{"compound": "wurtzite ZnO", "space_group": "P63mc", "system": "Li on Zn's site next to interstitial Li, charge 0", "method": "DFT (r2SCAN)", "Bader effective charge of an individual O atom at a distance of 3.7 Å from the defect center [e]": -1.29}
{"compound": "HfZrO4", "space_group": "Pc", "system": "Al on Zr's site next to Ga on Hf's site, polar orthorhombic phase, Hf and Zr in alternate (001) planes, charge -2", "method": "DFT (r2SCAN)", "Bader effective charge of an individual O atom at a distance of 0.9 Å from the defect center [e]": -1.43, "Bader effective charge of an individual O atom at a distance of 1.9 Å from the defect center [e]": -1.39, "Bader effective charge of an individual O atom at a distance of 2.4 Å from the defect center [e]": -1.31, "Bader effective charge of an individual O atom at a distance of 2.6 Å from the defect center [e]": -1.33, "Bader effective charge of an individual O atom at a distance of 2.7 Å from the defect center [e]": -1.42, "q_Bader(O) for one atom 2.9 Å from the defect center (lower of 2 distinct values at this distance) [e]": -1.42}
{"compound": "baddeleyite (ZrO2)", "system": "Au dopant on a Zr site (Au_Zr), charge +1", "method": "DFT (r2SCAN)", "Bader effective charge of an individual O atom at a distance of 3.5 Å from the defect center [e]": -1.30, "Bader effective charge of an individual Zr atom at a distance of 3.5 Å from the defect center [e]": 2.67, "Bader effective charge of an individual Zr atom at a distance of 3.6 Å from the defect center [e]": 2.68, "Bader effective charge of an individual O atom at a distance of 3.7 Å from the defect center [e]": -1.30, "Bader effective charge of an individual Zr atom at a distance of 3.7 Å from the defect center [e]": 2.66, "Bader effective charge of an individual O atom at a distance of 4.3 Å from the defect center [e]": -1.34}
{"compound": "clean (-111)-oriented monoclinic HfO2 surface", "system": "surface O atom (bonded to 3 Hf, and to O of the adsorbate; 0.7 Å below the adsorbate-free surface's top heavy atom) beside adsorbed atomic O, coverage 0.76 per nm²", "method": "r2SCAN on r2SCAN+rVV10 geometries", "ground-state q_Bader(O) [e]": -0.78}
{"compound": "α-Al2O3", "space_group": "R-3c", "system": "Hf on Al's site next to N on O's site, charge 0", "method": "DFT (r2SCAN)", "Bader effective charge of an individual O atom at a distance of 3.1 Å from the defect center [e]": -1.68, "average Bader charge of 2 O atoms 3.2 Å from the defect center [e]": -1.67, "Bader effective charge of an individual O atom at a distance of 3.6 Å from the defect center [e]": -1.68, "Bader effective charge of an individual O atom at a distance of 3.7 Å from the defect center [e]": -1.68, "Bader effective charge of an individual O atom at a distance of 5.6 Å from the defect center [e]": -1.68}
{"compound": "hafnon (HfSiO4)", "system": "pair made of a Hf vacancy and a F dopant on an O site (V_Hf–F_O), charge -1", "method": "DFT (r2SCAN)", "Bader effective charge of an individual O atom at a distance of 3.1 Å from the defect center [e]": -0.85, "Bader effective charge of an individual O atom at a distance of 3.2 Å from the defect center [e]": -1.42, "average Bader charge of 2 O atoms 3.3 Å from the defect center [e]": -1.48, "average Bader charge of 3 O atoms 3.5 Å from the defect center [e]": -1.49, "Bader effective charge of an individual Si atom at a distance of 3.9 Å from the defect center [e]": 3.18}
{"compound": "beta-Ga2O3", "space_group": "C2/m", "system": "Ti on Ga's site next to Zn on Ga's site, charge 0, on the Ga site with 6 O at 1.94 to 2.07 Å", "method": "DFT (r2SCAN)", "Bader effective charge of an individual O atom at a distance of 1.3 Å from the defect center [e]": -1.20, "Bader effective charge of an individual O atom at a distance of 1.5 Å from the defect center [e]": -1.28, "average Bader charge of 3 O atoms 2.5 Å from the defect center [e]": -1.29, "Bader effective charge of an individual O atom at a distance of 2.6 Å from the defect center [e]": -1.30, "Bader effective charge of an individual Ga atom at a distance of 2.7 Å from the defect center [e]": 2.00, "average Bader charge of 2 O atoms 3.3 Å from the defect center [e]": -1.27}
{"compound": "rhombohedral LaAlO3", "space_group": "R-3c", "system": "Sr on La's site next to interstitial H, charge 0, atom: O with 1 H at 0.99 Å, 2 Al at 1.96 to 2.06 Å, 3 La at 2.56 to 2.96 Å and 1 Sr at 2.87 Å, 1.0 Å from the defect", "method": "DFT (r2SCAN)", "O Bader charge q (ground state) [e]": -1.49, "Bader charge difference Δq of O (defective minus pristine crystal) [e]": 0.06}
{"compound": "(101) surface of α-cristobalite SiO2 with a single-silanol density of 4.9 nm⁻²", "system": "surface O atom (bonded to Si, and to Sb of the adsorbate; 0.4 Å below the adsorbate-free surface's top heavy atom) beside the adsorbed product of the step O-H* + SbCl3 → O-SbCl2* + HCl, coverage 0.61 per nm²", "method": "r2SCAN on r2SCAN+rVV10 geometries", "remark": "the product may have lower forms", "ground-state q_Bader(O) [e]": -1.47}
{"compound": "β-Si3N4(0001) with 6.0 OH and 6.0 NH per nm²", "system": "surface O atom (bonded to Si, and to Mo of the adsorbate; accepting an H bond from N; level with the adsorbate-free surface's top heavy atom) beside intact adsorbed MoF6, coverage 0.67 per nm²", "method": "r2SCAN on r2SCAN+rVV10 geometries", "remark": "the surface is metastable, as it has a lower form; a bond of the surface opens", "ground-state q_Bader(O) [e]": -1.34, "O Bader charge (core-hole state, incl. hole charge) [e]": -0.83}
{"compound": "rutile TiO2", "space_group": "No. 136", "system": "Ag dopant on a Ti site (Ag_Ti), charge -3, atom: O with 2 Ti at 1.82 to 1.85 Å and 1 Ag at 2.27 Å, 2.3 Å from the defect", "method": "DFT (r2SCAN)", "O Bader charge q (ground state) [e]": -1.08, "Bader charge difference Δq of O (defective minus pristine crystal) [e]": 0.09}
{"compound": "AlN(0001) with its top Al layer fully capped by OH and H2O in a 3:1 ratio", "system": "surface O atom (bonded to H and Al; accepting an H bond from O; level with the adsorbate-free surface's top heavy atom) beside intact adsorbed AlCl3, coverage 1.00 per nm²", "method": "r2SCAN on r2SCAN+rVV10 geometries", "remark": "the slab has an unscreened polarization field; the surface is metastable, as it has a lower form; a bond of the surface opens", "ground-state q_Bader(O) [e]": -1.44, "O Bader charge (core-hole state, incl. hole charge) [e]": -0.84}
{"compound": "hydroxylated hexagonal La2O3(0001), with 10.0 OH per nm²", "system": "surface O atom (bonded to 3 La, and to Al of the adsorbate; 0.3 Å below the adsorbate-free surface's top heavy atom) beside the adsorbed product of the step O-H* + AlCl3 → O-AlCl2* + HCl, coverage 0.83 per nm²", "method": "r2SCAN on r2SCAN+rVV10 geometries", "remark": "one of several forms of this termination; the surface is metastable, as it has a lower form; the product may have lower forms", "ground-state q_Bader(O) [e]": -1.52}